Computed values

formula, space group, case, method, remark, binding energy of interstitial bromine to the vacancy excluding ZPE (positive for attraction) [eV], "Br–vacancy binding energy (relative to interstitial Br, positive for attraction, with r2SCAN ZPE correction) [eV]"
Cu, Fm-3m, "Br at a vacancy trap site, bromine with 12 Cu in its first coordination shell", RPBE on rescaled r2SCAN geometries, "not checked against measurements; the small cell strains the interstitial, raising its energy", 3.82, 3.83